Calculated properties

We ran DFT (r2SCAN) on the ordered MgSe0.5Te0.5 (110) surface (P4/mmm, tetragonal) (11.4 Å thick) and found that its electron affinity (EA) is 3.7 eV. When the ordered K0.2Na0.8I (100) surface (Immm, orthorhombic) (9.2 Å thick) is calculated with r2SCAN+D3(BJ)-ATM, the electron affinity (EA) is 1.8 eV. When the Ba1 Bi1 F1 S2 (101) surface (P4/nmm, tetragonal) (11.8 Å thick) is calculated with HISS, the electron affinity (EA) is 3.8 eV. We ran HSE12s on the Bi1 K1 S1 Se1 (11-20) surface (R3m, rhombohedral) (6.2 Å thick) and found that its electron affinity (EA) is 3.2 eV. When the Ag2 Se4 Tl2 U1 (010) surface (C2/m, monoclinic) (6.3 Å thick) is calculated with BEEF-vdW, the electron affinity (EA) is 4.8 eV. We ran DFT (LDA) on a neutral missing Zr atom in a sheet of ordered Zr0.75Ti0.25S2 (36-atom host supercell) and found that its electron affinity (EA) is 5.7 eV. We ran SCAN on the Hg1 O3 Pb1 (11-20) surface (R-3, rhombohedral) (11.6 Å thick) and found that its electron affinity (EA) is 6.6 eV. When the Cs2 F4 Hg1 (001) surface (I4/mmm, tetragonal) (21.4 Å thick) is calculated with r2SCAN-L, the electron affinity (EA) is 2.5 eV. We ran HISS on the As1 K1 (001) surface (P212121, orthorhombic) (17.3 Å thick) and found that its electron affinity (EA) is 0.8 eV. When the ordered Sc0.5Al0.5N (100) surface (P4/nmm, tetragonal) (12.3 Å thick) is calculated with HSEsol, the electron affinity (EA) is 2.7 eV. When the Ag1 Br6 K2 Ni1 (10-10) surface (R-3, rhombohedral) (4.2 Å thick) is calculated with DFT (LDA), the electron affinity (EA) is 6.4 eV. We ran hybrid DFT (HSE06) on the (001) surface of SrSeO3 (P21/m) (6.2 Å film) and found that its electron affinity (EA) is 0.9 eV. When the Br7 Mn2 Rb3 (001) surface (I4/mmm, tetragonal) (13.6 Å thick) is calculated with hybrid DFT (HSE06) (remark: not the ground state), the electron affinity (EA) is 2.3 eV. When the B6 Ba1 (311) surface (Pm-3m, cubic) (3.8 Å thick) is calculated with HSE12s, the electron affinity (EA) is 3.3 eV. When the cubic Li2S (110) surface (4.0 Å thick) is calculated with DFT (PBEsol), the electron affinity (EA) is 1.8 eV. When the Cu1 Mg1 Se4 Zn2 (100) surface (I-42m, tetragonal) (11.2 Å thick) is calculated with DFT (PBEsol), the electron affinity (EA) is 4.1 eV. When the La1 O1 S1 (110) surface (Cmce, orthorhombic) (10.7 Å thick) is calculated with DFT (PBEsol), the electron affinity (EA) is 1.8 eV. We ran DFT (PBEsol) on the Mg2 N3 Ta1 (100) surface (Cmc21, orthorhombic) (10.1 Å thick) and found that its electron affinity (EA) is 2.1 eV. We ran DFT (PBEsol) on the (110) surface of chalcopyrite AgGaS2 (I-42d) (16.0 Å film) and found that its electron affinity (EA) is 4.4 eV. We ran DFT (r2SCAN) on the (010) surface of Ba2HgO2Br2 (C2/m) (8.5 Å film) and found that its electron affinity (EA) is 1.7 eV. When Br substituting for I in a sheet of ZrS2I2 (1 in 12) is calculated with r2SCAN+D3(BJ), the electron affinity (EA) is 4.6 eV. We ran r2SCAN+D3(BJ) on a freestanding sheet of Al1 As1 S1 Si1 (P3m1, trigonal) (3L) (remark: doubtful) and found that its electron affinity (EA) is 5.3 eV. When the Ge1 Hf1 O4 (100) surface (I41/amd, tetragonal) (10.0 Å thick) is calculated with hybrid DFT (HSE06), the electron affinity (EA) is 3.2 eV. We ran vdW-DF2 on a neutral S vacancy (next to 2 As) in a sheet of AsS2 (30-atom cell) (remark: doubtful) and found that its electron affinity (EA) is 4.1 eV. When the Ga1 In3 P2 Sb2 (11-20) surface (R3m, rhombohedral) (8.6 Å thick) is calculated with DFT (LDA), the electron affinity (EA) is 4.1 eV. When a freestanding sheet of P1 S3 Zn1 (R-3, rhombohedral) (4L) is calculated with r2SCAN+rVV10, the electron affinity (EA) is 3.7 eV. We ran DFT (r2SCAN) on the O4 Si1 Sr2 (010) surface (Fddd, orthorhombic) (12.7 Å thick) and found that its electron affinity (EA) is 2.0 eV. We ran hybrid DFT (HSE06) on the Al1 Cl4 Cs1 (100) surface (Pnma, orthorhombic) (11.6 Å thick) and found that its electron affinity (EA) is 1.5 eV. When a freestanding sheet of Hf1 Se4 Te1 is calculated with hybrid DFT (HSE06), the electron affinity (EA) is 4.5 eV. When a freestanding sheet of Cr1 O5 P1 (P4/n, tetragonal) (1-layer) is calculated with rVV10, the electron affinity (EA) is 5.7 eV. When a (11-20) film of MgCN2 (about 8 Å thick, with Ba for the outermost Mg) is calculated with DFT (PBEsol), the electron affinity (EA) is 0.8 eV. When the vacancy-ordered double perovskite Cs2ZrCl6 (111) surface (12.0 Å thick) is calculated with hybrid DFT (HSE06), the electron affinity (EA) is 2.6 eV.